Computed values

With r2SCAN meta-GGA, we obtain for Ti4TaN4 (101) (I4/m) (Ti termination above N and Ti) a shift of the outer Ti atoms toward the vacuum, relative to the slab midplane of -0.23 Å.
With r2SCAN meta-GGA, we obtain for Y5Pd2In4 (100) (Pbam) (Y termination above In) a surface energy σ of 1.20 J/m2.
With DD-RSH-CAM, we obtain for tellurium on the zinc site in Zn2TeSe (R3m) (on the 3a site, fractional coordinates 0, 0, 0) a double acceptor level (-/2-) above Ev of 1.39 eV and a double acceptor level (-/2-) below Ec of 0.61 eV.
Calculations on a dilute N solute on B's site in Ta5B6 (Cmmm) with r2SCAN meta-GGA (remark: with a chemical potential of -0.49 eV for the replaced atom) yield a solution energy relative to the elemental solute of 1.21 eV.
Calculations on Sc7Cl12 (10-10) (R3) (Cl termination above Cl, Cl, Sc (out of ScCl), Cl, Sc, Cl, ScCl and Sc, from the bulk band edges) with r2SCAN meta-GGA yield a conduction band minimum below the vacuum level of 3.71 eV.
With r2SCAN+rVV10 with HSE06 band edges, we obtain for arsenic on the antimony site in Ga4Sb3As (P-43m) (defect formation energy minimized over growth conditions) a defect formation energy at mid-gap of 0.01 eV.
Calculations on a molybdenum-on-vanadium substitution in AgZnVO4 (I-4) with r2SCAN with HSE06 band edges (remark: further charges may be stable) yield a photoluminescence linewidth at room temperature for recombination of a valence-band hole with the defect in charge state 0 of 0.59 eV.
With r2SCAN with HSE06 band edges, we obtain for an oxygen vacancy in Mg2ZnO3 (Cmc21) (on the 4a site, fractional coordinates 0, 0.33, 0.89) (remark: further charges may be stable) a ZPL position for hole capture by a center of charge 0 of 2.27 eV, a Franck–Condon shift for hole capture at charge 0 of 1.11 eV, a mean phonon energy Eph for capture of a hole by the 0 charge state of 41 meV, a lower bound on the Huang–Rhys factor S for hole capture in charge state 0 of 27.1, a classical barrier for nonradiative hole capture in charge state 0 of 0.30 eV and a peak photon energy emitted if hole capture by the 0 charge state is radiative of 1.15 eV.
With r2SCAN with HSE06 band edges, we obtain for Sb on Sn's site in rutile SnO2 (P42/mnm) (remark: further charges may be stable; Its formation energy is below zero at every Fermi level, so either the crystal takes up this defect in bulk, or a competing phase that would limit it isn't listed) a donor level (+/0) above Ev of 2.82 eV and a donor level (+/0) below Ec of 0.03 eV. Measurements on SnO2 (rutile, P42/mnm) find a defect level below the conduction band of 0.0275 eV (for Sb, donor, donor density 9.4e16 cm-3).
Calculations on a substitutionally disordered alloy of TiCu0.5Ni0.5Si (Pnma) with r2SCAN meta-GGA yield a mixing energy per atom (ΔE_mix) of 8.6 meV per atom, an interaction parameter of mixing Ω_mix of 0.103 eV per shared site, a mass per unit volume of 5.71 g/cm3 and an excess volume relative to Vegard's law of 0.1 %.
With r2SCAN meta-GGA, we obtain for GdCuO2 (10-11) (P63/mmc) (half a layer of Gd termination above O) a shift of the outer Gd atoms toward the vacuum, relative to the slab midplane of -0.25 Å.
With r2SCAN with HSE06 band edges, we obtain for a lithium-on-zinc substitution in ZnBeGe2N4 (I-4) (Δμ from equilibrium with the host's decomposition products) (remark: further charges may be stable) an E_form at the VBM (q = 0) of 2.16 eV and an E_form at the VBM (q = -1) of 2.78 eV.
With r2SCAN meta-GGA, we obtain for MgV6O15 (010) (Cm) (MgV6O15 termination above MgV6O15) a shift of the outer Mg atoms toward the vacuum, relative to the slab midplane of -0.11 Å.
Calculations on GdRh3B2 (0001) (P6/mmm) (half a layer of Rh termination above GdB2) with r2SCAN meta-GGA yield a directionally averaged tensile surface stress of 1.2 N/m.
With r2SCAN+rVV10 with HSE06 band edges, we obtain for interstitial Cu in CuTiPSe5 (P-1) a donor level (+/0) above Ev of 0.53 eV and a donor level (+/0) below Ec of 0.41 eV.
With r2SCAN with HSE06 band edges, we obtain for a magnesium-on-erbium substitution in TbErAg2Se4 (Cmm2) (defect formation energy minimized over growth conditions) an E_form at the VBM (q = 0) of 0.73 eV and an E_form at the VBM (q = -1) of 0.76 eV.